Calculations on As2STe2 (R-3m, no. 166) with PET-OMat-S+D3(BJ) (machine-learned potential) yield a B0 of 47 GPa.

With MS-PBEl, we obtain for a neutral Ti-on-Zr antisite defect in HfN5Ti2Zr2 (Immm, no. 71) (50-atom supercell, referenced to the pure elements) (remark: doubtful: it includes the strain energy of another functional's geometry) an E_form of 0.09 eV.

With HSE, we obtain for Br8NiPtTl4 (I4/mmm, no. 139) a hole eff. mass (directional harmonic avg.) of 0.577 m0 and a mixing energy relative to Tl2PtBr4 and Tl2NiBr4 in the P4/mmm structure of -0.874 meV per atom.

With HSEsol, we obtain for the (001) face of GaInN3Y (P2_1, no. 4) (10.6 Å thick layer) an IP of 4.24 eV.

With r²SCAN, we obtain for BrCl5PdTl2 (I4mm, no. 107) a hole eff. mass (directional harmonic avg.) of 1.170 m0.

With r2SCAN+D3(BJ)-ATM, we obtain for AlInTe3 (Cc, no. 9) an atomic volume of 34.2 A^3/atom.

Calculations on I substituting for Te (site 1 of 2) in PSnTe2Y4 (P2/m, no. 10) (site fraction 1/8) with r2SCAN+SOC yield a N(E) within ~0.4 eV of EF of 0.333 states/eV per atom.

Calculations on Zn substituting for Ag in AgCuIn2Te4 (I-42m, no. 121) (site fraction 1/4) with r²SCAN yield a ΔE_sub of 0.11 eV.

Calculations on PtRu2Sc3 (P-3m1, no. 164) with DFT-LDA yield a N(E) within ~0.4 eV of EF of 0.434 states/eV per atom.

Calculations on S substituting for Se (3-fold site) in GaMo4Se8 (I-4m2, no. 119) (site fraction 1/16) with BEEF-vdW (remark: doubtful: the cells may differ in a second way, such as a distortion that only some of them made, so their differences needn't come from the stated change) yield a N(E) within ~0.4 eV of EF of 0.405 states/eV per atom, a spin polarisation in the vicinity of the Fermi level of -8.80 %, a net magnetic moment of the simulation cell (spin only) of 1.97 Bohr magnetons and a highest spin magnetic moment among all atomic sites of 0.240 Bohr magnetons.

With DFT-LDA, we obtain for the (001) face of I3RbZn (C2/m, no. 12) (11.7 Å thick layer) an IP of 5.89 eV.

Calculations on Cl substituting for S in Cd4SSe3 (Pmm2) (1 in 4) with r2SCAN+D3(BJ) (remark: doubtful) yield a ΔE_sub of 0.63 eV.

With r²SCAN, we obtain for P substituting for Se in Fe3MnSe4 (P-42m, no. 111) (site fraction 1/16) (remark: doubtful: the cells may be in different spin or electronic states, so their differences needn't come from the stated change) a N(E) within ~0.4 eV of EF of 0.507 states/eV per atom, a spin polarisation in the vicinity of the Fermi level of -23.49 % and a net magnetic moment of the simulation cell (spin only) of 0.605 Bohr magnetons.

With HSE, we obtain for As substituting for Sb in Ni2SbSn (Pmmn, no. 59) (site fraction 1/8) a ΔE_sub of 0.10 eV.

With vdW-DF-cx, we obtain for Sc3Ir2Ni (P4/mmm) a N(E) within ~0.2 eV of EF of 0.434 states/eV per atom.

With r²SCAN, we obtain for the (010) face of N6YZr5 (C2/m, no. 12) (14.6 Å thick layer) a calculated bandgap of 0.00 eV.